tetragonal Hf$_4$SiGe$_3$S$_4$ (#121) by LDA => ΔE$_{mix}$ vs. P4/nmm HfSiS and P4/nmm HfGeS 2.964 meV atom⁻¹